First-principles data

crystal & symmetry & case & method & remark & result \\
\hline
zirconium titanium carbide ZrTi$_7$C$_4$ & Pm & neutral titanium vacancy (site 3 of 5), 36-atom supercell, referenced to the pure elements & BEEF-vdW & doubtful: it includes the strain energy of another functional's geometry & formation energy 4.34 eV \\
lithium aluminum gallium oxide Li$_3$AlGa$_2$O$_6$ & Cm & - & r²SCAN & - & calculated smallest direct gap 1.768 eV \\